DFT results

C2GeSi (Ama2, no. 40)
functional: AM05
remark: doubtful: it includes the strain energy of another functional's geometry
ΔE_mix vs. Ama2 SiC and Ama2 GeC: 29.82 meV/atom

C4Ge3Si (Pm, no. 6)
functional: r2SCAN meta-GGA
remark: doubtful: the cell and its end members may not have kept one structure
ΔE_mix vs. Ama2 SiC and Ama2 GeC: 35.2 meV/atom